Calculated properties

The band of the Si-O stretch of OH bonded to Si (mixed with the bend of OH bonded to Si; motion of the slab's own bonds; the lower in wavenumber of 2 such; one mode per cell) at the reacting site after the step Zr-O-H* + HfCl4 → Zr-O-HfCl3* + HCl (earlier: ZrCl4 binds at O-H and loses Cl as HCl, then H2O replaces the grafted group's Cl with OH, releasing HCl (three times)) on low-cristobalite SiO2(101) (single-silanol coverage: 4.9 nm⁻²) (1.6 nm² cell) was studied in PBEsol (remark: such values missed their lab check in r2SCAN+rVV10; the product may have lower forms), where its ω_harm equals 897 cm^-1.

Within PBEsol, the band of the in-plane vibration of H bonded to three Ru (2 modes per cell) at the reacting site after the step Pt(MeCp)Me3 → C9H15Pt* + H* (Pt(MeCp)Me3 dissociates at a C-H bond of the ring's methyl) on adsorbate-free Ru(0001) (1.0 nm² cell) (remark: such values missed their lab check in r2SCAN+rVV10; the product may have lower forms) is found to have an intensity-weighted centroid of the harmonic frequencies of 759 cm^-1.

The band of the bend of NH bonded to Hf and Si (mixed with the N-C stretch of CH3 bonded to N; 2 modes per cell) at the reacting site after the step N-H* + Hf(NEtMe)4 → N-Hf(NEtMe)3* + HNEtMe on silicon (100)-(2×1) surface with one NH2 group and one hydrogen atom per dimer and the groups lined up on one side of the row (1.2 nm² cell) was studied in r2SCAN+rVV10 (remark: the product may have lower forms), where its intensity-weighted centroid of the harmonic frequencies equals 992 cm^-1 and its harmonic vibrational frequency upon H-to-D isotopic substitution equals 745 cm^-1.

The band of the symmetric Ru-C stretch of C bonded to O and Ru (mixed with the skeletal bend at C bonded to O and Ru; one mode per cell) at the reacting site after the step Ru(chd)(CO)3 → Ru(chd)(CO)2* + CO (chd = 1,3-cyclohexadiene) on (0001)-oriented α-Al2O3 with a hydroxylated surface (15.3 bridging OH sites/nm²) (1.4 nm² cell) was studied in rev-vdW-DF2 (remark: such values missed their lab check in r2SCAN+rVV10; the product may have lower forms), where its ω_harm equals 475 cm^-1.

Nitrogen replacing oxygen in o-HfO2 in Pca2_1 (charge +3, at a 3-fold site of O, C1 symmetry, local vibrational mode: the highest of 2, mainly a stretch of O-N) was studied in HSE06 at r2SCAN's lattice (remark: its lab check passed, but had no case like this), where its harmonic vibrational wavenumber equals 995 cm^-1.